Ca<sub>2</sub>InAlO<sub>5</sub> (Cmc2<sub>1</sub>, no. 36) / DFT (r2SCAN) / strongest infrared line: 314 cm-1 / strongest infrared line's intensity: 990 km/mol / total infrared intensity: 6280 km/mol / highest polar longitudinal frequency: 784 cm-1
CsBe<sub>4</sub>(BO<sub>3</sub>)<sub>3</sub> (Pnma, no. 62), 600 K / DFT (r2SCAN) / lattice thermal conductivity (a): 2.8 W/(m K) / lattice thermal conductivity (b): 2.7 W/(m K) / lattice thermal conductivity (c): 2.1 W/(m K)
BaAs<sub>2</sub> (Pc, no. 7) / r2SCAN+rVV10 and r2SCAN / largest shear thickness coupling k2: 1.6 % / largest clamped film e31f: 0.33 C/m² / largest harvesting figure: 0.57 GPa
Al<sub>5</sub>C<sub>3</sub>N (P6<sub>3</sub>mc, no. 186) / DFT (r2SCAN) / mean on site force constant (Al): 272 N/m / mean on site force constant (C): 320 N/m / mean on site force constant (N): 258 N/m
MnIrS<sub>3</sub> (R-3, no. 148), 600 K / DFT (r2SCAN) (remark: metallic, and in good metals electrons carry most of the heat; the lattice part leaves out scattering by electrons, so may be too high) / lattice thermal conductivity: 3.3 W/(m K) / isotopically pure lattice thermal conductivity: 3.3 W/(m K) / lattice thermal conductivity in 100 nm grains: 2.2 W/(m K) / lattice thermal diffusivity: 1.4 mm²/s / isochoric heat capacity: 2.31 MJ/(m³ K) / heat capacity weighted anharmonic linewidth percent of frequency: 2.6
zinc silicate (Pbca, no. 61) / DFT (r2SCAN) / nearest neighbours (Si–O): 1.63 Å / nearest neighbours (Zn–O): 1.93 Å
tin(II) oxide carbodiimide (Pccn, no. 56) / DFT (r2SCAN) / mean on site force constant (Sn): 147 N/m / mean on site force constant (C): 862 N/m / mean on site force constant (O): 164 N/m / mean on site force constant (N): 484 N/m
BiSiSe<sub>3</sub> (R-3, no. 148), 300 K / r2SCAN+rVV10 / frequency below which heat is carried in 100 nm grains (50%): 33 cm-1 / frequency below which heat is carried in 100 nm grains (90%): 89 cm-1
Li<sub>4</sub>Al<sub>3</sub>Ge<sub>3</sub>O<sub>12</sub>I (P-43n, no. 218) / DFT (r2SCAN) (remark: signs depend on the cell's orientation) / piezoelectric strain coefficient (d14): 4.2 pC/N
Rb<sub>3</sub>Mn<sub>2</sub>Br<sub>7</sub> (I4/mmm, no. 139) / r2SCAN+U+rVV10 / energy above hull: 11 meV/atom / density: 3.96 g/cm³
Ba<sub>3</sub>Al<sub>2</sub>N<sub>4</sub> (Pnna, no. 52) / DFT (r2SCAN) / electronic permittivity: 5.95 / ionic permittivity: 22.8 / refractive index: 2.44 / birefringence: 0.058 / reflectance below the gap: 0.175 / electronic polarisability: 23.7 Å³ per formula unit
MnZrSnO<sub>6</sub> (P4<sub>2</sub>nm, no. 102), 600 K / r2SCAN+U / lattice thermal conductivity (a): 7.1 W/(m K) / lattice thermal conductivity (b): 7.1 W/(m K) / lattice thermal conductivity (c): 7.2 W/(m K)